First-principles data

Calculations on a surface Hf atom (bonded to 6 O, and to O of the adsorbate; 1.3 Å below the adsorbate-free surface's top heavy atom) beside intact adsorbed EtOH on clean (-111) face of HfO2 in the monoclinic phase (surface concentration Γ = 0.76 nm⁻²) with HSE06 ΔSCF on r2SCAN+rVV10 geometries (remark: its lab check passed, but had no case like this; its calibration, in a metal, may not carry over; less sure for a transition metal in a compound) yield a Hf 4f7/2 core-level binding energy (CLBE, from the surface's pre-adsorption vacuum level, aligned to one measured peak) of 21.63 eV.